Simulation summary

rev-vdW-DF2 run on (101) surface of α-cristobalite SiO2 with 4.9 Q³ silanols/nm², band of the O-C stretch of CH3 bonded to O (the lower in wavenumber of 2 such; one mode per cell) at the reacting site after the step O-Hf(OMe)3* → O-HfH(OMe)2* + H2C=O (earlier: Hf(OMe)4 monomer binds at O-H and loses OMe as MeOH), cell area 1.6 nm² (remark: such values missed their lab check in r2SCAN+rVV10; the product may have lower forms) finished: harmonic frequency ω = 1022 1/cm
r²SCAN+rVV10 run on Ir(111), with a quarter layer of O in fcc hollows (2×2), gain peak (mostly the twist of CH2 bonded to C and Ir) in the infrared difference spectrum (after less before, reacting groups only, field normal to the surface, 20 cm-1 line width) of the step Pt(MeCp)Me3 → C9H15Pt* + H* (Pt(MeCp)Me3 dissociates at a C-H bond of the ring's methyl), 1.0 nm² cell (remark: such values missed their lab check in r2SCAN+rVV10; the product may have lower forms) finished: harmonic frequency ω = 1071 1/cm
r²SCAN+rVV10 run on Ge(100)-(2×1):H,OH (one of each per dimer, OH at the same end of every dimer in a row), band of the Ge-O stretch of OH bonded to Ge (4 modes per cell) at the reacting site before the step O-H* + HfCl4 → O-HfCl3* + HCl, cell area 1.3 nm² finished: intensity-weighted ⟨ν̃_harm⟩ = 659 1/cm, harmonic wavenumber with deuterium substituted for hydrogen = 645 1/cm
rev-vdW-DF2 run on bare Ru(0001) surface, band of the skeletal bend at N bonded to two C and two Ru (mixed with the skeletal bend at Ru bonded to N and 9 Ru; torsion of CH3 bonded to N; the lower in wavenumber of 2 such; one mode per cell) at the reacting site after the step Ta(NMe2)5 → Ta(NMe2)4* + NMe2*, cell area 1.0 nm² (remark: such values missed their lab check in r2SCAN+rVV10; the product may have lower forms) finished: harmonic frequency ω = 315 1/cm
DFT (r2SCAN) run on wurtzite ZnO [P63mc], N on O's site next to a vacancy of O, charge +1, Cs symmetry, further mode above the host's phonon bands: the only one, largest on an O with 4 Zn as neighbours finished: harmonic frequency ω = 601 1/cm
HSE06 at r²SCAN's lattice run on CuAu-I ordered In0.5Ga0.5As [P-4m2], Ga-site Be complexed with As-site S, In and Ga in alternate (001) planes (the real alloy is mostly random), charge 0, Cs symmetry, local vibrational mode: the 3rd highest of 3 finished: vibrational wavenumber in the harmonic approximation using a cell with 64 sites and a single k point = 341 1/cm
r²SCAN+rVV10 run on β-Si3N4(0001) with 6.0 NH2/nm² and 6.0 NH/nm², band of the N-H stretch of hydrogen-bonded NH2 bonded to Hf and Si (the lower in wavenumber of 2 such; one mode per cell) at the reacting site before the step N-HfCl2(NH2)* + NH3 → N-HfCl(NH2)2* + HCl (earlier: HfCl4 binds at N-H and loses Cl as HCl, then NH3 replaces the grafted group's Cl with NH2, releasing HCl), cell area 1.5 nm² (remark: such values missed their lab check in r2SCAN+rVV10) finished: harmonic frequency ω = 3195 1/cm, harmonic wavenumber with deuterium substituted for hydrogen = 2322 1/cm
DFT (r2SCAN) run on rhombohedral LaAlO3 [R-3c], Mg on Al's site next to interstitial H, charge -2, C1 symmetry, local vibrational mode: the 3rd highest of 3 (remark: may depend on the cell's size and k-points) finished: harmonic frequency ω = 1114 1/cm, harmonic vibrational frequency of the deuterated defect (H → D) = 824 1/cm
DFT (PBEsol) run on hydrogen-terminated silicon (100)-(2×1) with one hydrogen atom at each end of every dimer, band of the Si-H stretch of SiH bonded to three Si (6 modes per cell) at the reacting site before the step Si-H* + Ru(EtCp)(dmpd) → Si-Ru(EtCp)* + Hdmpd (dmpd = 2,4-dimethylpentadienyl), cell area 1.2 nm² finished: intensity-weighted ⟨ν̃_harm⟩ = 2097 1/cm
rev-vdW-DF2 run on bare Mo(110) surface, band of the Mo-O stretch of O bonded to C and three Mo (the higher in wavenumber of 2 such; one mode per cell) at the reacting site before the step OMe* + H* → MeOH (earlier: MeOH dissociates at a bond to H), cell area 1.1 nm² (remark: such values missed their lab check in r2SCAN+rVV10) finished: harmonic frequency ω = 383 1/cm
DFT (PBEsol) run on Si0.5Ge0.5(100) bearing OH at the Si end and H at the Ge end of each dimer, zigzagging along the dimer row, band of the symmetric N-C stretch of CH3 bonded to N (3 modes per cell) at the reacting site after the step O-H* + Hf(NMe2)4 → O-Hf(NMe2)3* + HNMe2, cell area 1.2 nm² (remark: one random arrangement of the alloy; the product may have lower forms) finished: intensity-weighted ⟨ν̃_harm⟩ = 953 1/cm
r²SCAN+rVV10 run on HfO2(-111) (monoclinic, hydroxylated, terminal OH 2.3/nm², bridging OH 2.3/nm²), band of the torsion of OH bonded to Hf (mixed with the Hf-O stretch of OH bonded to Hf; motion of the slab's own bonds; 2 modes per cell) at the reacting site before the step O-H* + MoF6 → O-MoF5* + HF, cell area 1.3 nm² (remark: such values missed their lab check in r2SCAN+rVV10; other bonds also changed, which the equation doesn't show; less sure, as it couples to atoms that were held) finished: intensity-weighted ⟨ν̃_harm⟩ = 535 1/cm, harmonic wavenumber with deuterium substituted for hydrogen = 453 1/cm
RPBE at r²SCAN's lattice run on 3C-silicon carbide [F-43m], Si-site P complexed with a Si monovacancy, 3C polytype, charge -1, Cs symmetry, local vibrational mode: the 3rd highest of 3, mostly of atoms other than the defect's P, in a phonon gap (remark: its lab check passed, but had no case like this) finished: harmonic frequency ω = 720 1/cm
rev-vdW-DF2 run on bare W(110) surface, band of the symmetric C-H stretch of CH2 bonded to C and Ru (2 modes per cell) at the reacting site after the step Ru(dmbd)(CO)3 → Ru(dmbd)(CO)2* + CO* (dmbd = 2,3-dimethylbutadiene), cell area 1.1 nm² (remark: such values missed their lab check in r2SCAN+rVV10; the product may have lower forms) finished: intensity-weighted ⟨ν̃_harm⟩ = 3035 1/cm
RPBE at r²SCAN's lattice run on monoclinic zirconium dioxide [P21/c], O-site C complexed with Zr-site Y, charge +3, at a 3-fold site of O, C1 symmetry, local vibrational mode: the highest of 3, mainly a stretch of O-C (remark: its lab check passed, but had no case like this) finished: harmonic frequency ω = 1286 1/cm
rev-vdW-DF2 run on fluorinated MgO(111), with 13.1 bridging F per nm², band of the antisymmetric Mg-F stretch of F bonded to three Mg (mixed with the Mg-F stretch of F bonded to three Mg; motion of the slab's own bonds; 15 modes per cell), cell area 0.9 nm² (remark: such values missed their lab check in r2SCAN+rVV10) finished: intensity-weighted ⟨ν̃_harm⟩ = 403 1/cm
r²SCAN+rVV10 run on hydroxylated hexagonal La2O3(0001), with 10.0 OH per nm², band of the O-H stretch of weakly hydrogen-bonded OH bonded to three La (the higher in wavenumber of 2 such; one mode per cell) at the reacting site after the step O-HfCl3* + H2O → O-HfCl2(OH)* + HCl (earlier: HfCl4 binds at O-H and loses Cl as HCl), 1.2 nm² cell (remark: such values missed their lab check in r2SCAN+rVV10; one of several forms of this termination; the product may have lower forms) finished: harmonic frequency ω = 3733 1/cm, harmonic wavenumber with deuterium substituted for hydrogen = 2717 1/cm
rev-vdW-DF2 run on hydroxylated α-Al2O3(0001), with 15.3 bridging OH per nm², band of the Hf-O stretch of OH bonded to Hf (mixed with the motion of the slab's own bonds; 3 modes per cell) at the reacting site before the step O-H* + O-Hf(OH)3* → (O)2Hf(OH)2* + H2O (earlier: HfCl4 binds at O-H and loses Cl as HCl, then H2O replaces the grafted group's Cl with OH, releasing HCl (three times)), 1.4 nm² cell (remark: such values missed their lab check in r2SCAN+rVV10; less sure, as it couples to atoms that were held) finished: intensity-weighted ⟨ν̃_harm⟩ = 581 1/cm
RPBE at r²SCAN's lattice run on gallium(III) nitride, Ga-site Be complexed with Ga-site Mn, charge +1, Cs symmetry, local vibrational mode: the 2nd highest of 3 found about its light atoms, in a phonon gap (remark: its lab check passed, but had no case like this) finished: harmonic frequency ω = 455 1/cm
DFT (r2SCAN) run on zinc telluride, Zn-site Al complexed with Te-site P, charge 0, C3v symmetry, local vibrational mode: the 5th highest of 6 found about its light atoms, mostly of atoms other than the defect's P and Al, in a phonon gap (remark: its lab check passed, but had no case like this; the defect has a further local mode, which wasn't calculated; further local modes may be missing) finished: harmonic frequency ω = 149 1/cm
DFT (PBEsol) run on a-InGaZnO4 surface at a coverage of 6.9 OH/nm², band of the bend of OH bonded to Ga (mixed with the bend of OH bonded to two Zn; the higher in wavenumber of 2 such; one mode per cell) at the reacting site after the step O-H* + AlMe3 → O-AlMe2* + CH4, cell area 1.2 nm² (remark: such values missed their lab check in r2SCAN+rVV10; one small patch, and a learned potential made the glass; the product may have lower forms) finished: harmonic frequency ω = 972 1/cm
DFT (r2SCAN) run on cubic yttria, O-site N complexed with an Y monovacancy, charge 0, C1 symmetry, local vibrational mode: the only one, mainly a stretch of O-N (remark: its lab check passed, but had no case like this) finished: harmonic frequency ω = 1433 1/cm, harmonic vibrational frequency with the defect's ¹⁴N replaced by ¹⁵N = 1407 1/cm, harmonic LVM frequency with one ¹⁶O located 1.26 Å from the defect N replaced by ¹⁸O = 1397 1/cm
DFT (PBEsol) run on bare Rh(111), band of the symmetric Rh-Si stretch of SiH bonded to three Rh (one mode per cell) at the reacting site before the step SiH3* → SiH2* + H* (earlier: SiH4 dissociates at its bond to H), 1.0 nm² cell (remark: such values missed their lab check in r2SCAN+rVV10; two H had left the Si atom beforehand, which the equation doesn't show) finished: harmonic frequency ω = 441 1/cm
DFT (PBEsol) run on bare Cu(110) surface, band of the umbrella of CH3 bonded to Si (3 modes per cell) at the reacting site after the step SiMe3(NMe2) → SiMe3* + NMe2*, cell area 1.1 nm² (remark: such values missed their lab check in r2SCAN+rVV10; the product may have lower forms) finished: intensity-weighted ⟨ν̃_harm⟩ = 1182 1/cm